DFT results

Σ3(112) GB in Mo with S segregated to the large-volume substitutional site by LDA (SIESTA, on a learned potential's structure, basis: double-ζ polarised, mesh ang: 32, reach ang: 12, transmission mesh ang: 130) -> specific resistance 0.9825 fΩ m²
CHI insertion into H<sub>3</sub>C-SiH<sub>3</sub> by ωB97M-V (PySCF, def2-TZVPD, spin orbit: True) -> energy barrier of the insertion reaction 8.70 kJ mol⁻¹, ΔE<sub>r</sub> -368.34 kJ mol⁻¹, S–T gap of the attacking species 13.95 kJ mol⁻¹
B-doped a-Ti<sub>0.33</sub>Si<sub>0.67</sub>/Si contact (sample 4, dopant on Si site 1 in plane 3, with 4 Si neighbors) by r2SCAN (our DFT code, unrelaxed) -> segregation energy E<sub>seg</sub> from the bulk -0.3 eV, n-SBH change 0.718 eV
Σ5(210) GB in Rh with interstitial C at site 1 by r2SCAN -> energy of segregation per defect -0.327 eV, E<sub>GB</sub> 1.15 J/m2, grain boundary expansion 0.545 Å
Σ13(510) boundary in tungsten with phosphorus occupying interstice 1 and silicon replacing the host atom at the loose site by r2SCAN (our DFT code, on a learned potential's structure) -> specific resistance 1.565 fΩ m²
O–Sn_Si–O hop of As at Si(001)/SiO<sub>2</sub> (model A, site 32, Sn at the Si⁴⁺ position, θ(Si–O–Si) = 167°, 165°) by PET-MAD (a learned potential) -> energy difference for the hop (final minus initial) -0.0728 eV, migration energy barrier 0.245 eV
oxygen on Pt(111) by BEEF-vdW (VASP) -> adsorption energy of oxygen at a coverage of 1/4 ML -1.00 eV, adsorbate-induced work function change at 1/4 ML 0.22 eV
As_Si at the a-Ti<sub>0.50</sub>Si<sub>0.50</sub>/Si contact (sample 7, plane 1, site 3, neighbours: 4 Ti, 2 Si) by r2SCAN -> dopant-induced volume change 3.12 Å3, residual energy after dopant removal 0.00043 eV, absolute residual ΔV after dopant removal 0.045 Å3
O hopping along Si⁰-Si²⁺-O at a Si(001)/SiO2 interface, model B (entry 35: Si-Si 2.42 Å, Si-O-Si 145°) at +2.0% strain by PET-MAD (a learned potential) -> energy difference for the hop (final minus initial) 5.87 eV, migration energy barrier 6.24 eV
substitutional C on Ge site 1 (4 Ge neighbors) in the film of the amorphous Ni<sub>0.50</sub>Ge<sub>0.50</sub>/Ge contact (sample 1) by r2SCAN (VASP, relaxed) -> segregation energy E<sub>seg</sub> from the bulk 0.0112 eV, n-SBH change -0.195 eV, dopant-induced volume change -24.4 Å3
+2.7%-strained copper (111) surface with adsorbed O atoms by r2SCAN (our DFT code, four layers) -> adsorption energy of oxygen at a coverage of 1/4 ML -1.89 eV, differential E<sub>ad</sub> of O (θ from 1/4 to 1/2 ML) -0.66 eV, differential O adsorption energy from 1/2 to 1 ML 0.793 eV
(10-14) ruthenium grain boundary (form 2) containing an interstitial carbon impurity at position 2 by LDA (CP2K, unrelaxed, minimal basis) -> specific resistance 0.323 fΩ m²
Σ5 twist (100) grain boundary in Co, second form, with B in hole 1 and B in hole 2 and B for its roomy atom by PET-OMATPES (a learned potential) -> energy of segregation per defect -1.61 eV, E<sub>GB</sub> -0.896 J/m2, grain boundary expansion 0.796 Å
Be atom migrating along Si(0)–Si(II)–O in Si(001)–SiO<sub>2</sub> interface model A (entry 12, 2.33 Å Si–Si bond, 138° Si–O–Si angle) strained by +4.0% by PET-MAD (a learned potential) -> energy difference for the hop (final minus initial) -1.30 eV, migration energy barrier 0.308 eV
GaF insertion into H<sub>3</sub>Sn-SbH<sub>2</sub> by ωB97M-V (PySCF) -> binding energy of the pre-reaction complex 16.14 kJ mol⁻¹, energy barrier of the insertion reaction 131.18 kJ mol⁻¹, ΔE<sub>r</sub> -15.60 kJ mol⁻¹
chemisorbed O on 1 ML Ni/Ru(0001) strained by -2.5% by PET-MAD (a learned potential) -> adsorption energy of oxygen at a coverage of 1/4 ML -3.66 eV, differential E<sub>ad</sub> of O (θ from 1/4 to 1/2 ML) -3.08 eV, differential O adsorption energy from 1/2 to 1 ML -1.78 eV, surface-normal vibrational wavenumber of O at 1/4 ML 437 cm^-1